{"formula": "RuTi intermetallic", "sg": "Pm3̄m", "xc": "GGA-PBEsol", "bulk modulus [GPa]": 238}
{"formula": "LiZn intermetallic", "sg": "Pm3̄m", "xc": "GGA-PBEsol", "bulk modulus [GPa]": 40}
{"formula": "scandium indium nitride (ScInN₂)", "sg": "P1̄", "xc": "PET-MAD-S 1.6 (machine-learned potential)", "bulk modulus [GPa]": 193}
{"formula": "Co₃Ni₃PdZn intermetallic", "sg": "P4mm", "xc": "MACE-MPA-0 (machine-learned potential)", "bulk modulus [GPa]": 190}
{"formula": "hcp elemental silver", "xc": "PET-OMAD-S (machine-learned potential)", "bulk modulus [GPa]": 115, "lab value": "Ag (fcc, Fm-3m): bulk modulus 100 GPa (commercial purity)"}
{"formula": "In₂TeSe", "sg": "R3m", "xc": "LDA", "bulk modulus [GPa]": 28}
{"formula": "copper manganese antimonide (Cu₃MnSb₂)", "sg": "P4mm", "xc": "MACE-MPA-0 (machine-learned potential)", "bulk modulus [GPa]": 70}
{"formula": "Li₂AgAl intermetallic", "sg": "Fm3̄m", "xc": "PET-MAD-S 1.6 (machine-learned potential)", "bulk modulus [GPa]": 41}
{"formula": "gallium aluminum nitride (GaAlN₂)", "sg": "Pmn2₁", "xc": "PET-OMat-S (machine-learned potential)", "bulk modulus [GPa]": 180}
{"formula": "MoSiAs", "sg": "P4/nmm", "xc": "GGA-PBE", "bulk modulus [GPa]": 159}
{"formula": "ScNbMo₂ intermetallic", "sg": "P2/m", "xc": "PET-MAD-S 1.6 (machine-learned potential)", "bulk modulus [GPa]": 154}
{"formula": "AlY₆Li intermetallic", "sg": "P6̄m2", "xc": "GGA-PBE", "bulk modulus [GPa]": 40}
{"formula": "BaNdV2O5", "sg": "P4/mmm", "xc": "PET-OMat-S (machine-learned potential)", "bulk modulus [GPa]": 130}
{"formula": "AlSc2N3", "sg": "P-3m1", "xc": "PET-MAD-S 1.6+D3(BJ) (machine-learned potential)", "bulk modulus [GPa]": 222}
{"formula": "magnesium zinc cadmium sulfide (MgZn₄CdS₆)", "sg": "C2", "xc": "MACE-MPA-0 (machine-learned potential)", "bulk modulus [GPa]": 65}
{"formula": "cobalt nickel fluoride (CoNiF₄)", "sg": "P2₁/c", "xc": "SevenNet-l3i5 (machine-learned potential)", "bulk modulus [GPa]": 100}